compound & system & method & remark & ΔE$_{rem}$ (minimum over sites found, any ligands supplied by the surface) [eV] \\
\hline
germanium (100) surface, initially bare with p(2×2) buckled dimers, with 6.3 × 10¹⁴ I atoms/cm² adsorbed & removal of one surface atom as GeI4(g), 1.28 nm² cell & r²SCAN+rVV10 & not checked against measurements; an upper bound & 4.85 \\
Si(111), with one F on each top Si atom, after adsorbing 1.7 F per nm² & removal of one surface atom as SiF2(g), 1.15 nm² cell & RPBE//r²SCAN+rVV10 & not checked against measurements; a rebuilt layer, which a real surface needn't reach; an upper bound & 1.39 \\
initially bare 4H-SiC(11$\bar{2}$0) after adsorption of 29.8 F per nm² & removal of one surface atom as CF4(g), 1.07 nm² cell & r²SCAN+rVV10 & not checked against measurements; a rebuilt layer, which a real surface needn't reach; an upper bound; not fully relaxed & 9.13 \\
initially bare diamond(100), with symmetric dimers (2×1), after adsorbing 11.9 HF per nm² & removal of one surface atom as CF2(g), 1.01 nm² cell & RPBE//r²SCAN+rVV10 & not checked against measurements; an upper bound; r2SCAN+rVV10's magnetism here may be an artefact & 7.24 \\
clean (110) surface of GaAs following HCl adsorption to a coverage of 2.2 molecules/nm² & removal of one surface atom as GaCl3(g), 1.35 nm² cell & HSE06//r²SCAN+rVV10 & not checked against measurements; an upper bound & 2.70 \\
GaN(10$\bar{1}$0) (one NH$_2$ per top Ga, one H per top N) after HF adsorption of 8.1 nm⁻² & removal of one surface atom as NH3(g), 0.99 nm² cell & rev-vdW-DF2//r²SCAN+rVV10 & not checked against measurements; an upper bound & 0.57 \\